compound	symmetry	system	theory	surface energy [J/m2]
Co3Be3SiB2	P-62m	(20-21) surface, no spin	PBEsol	1.78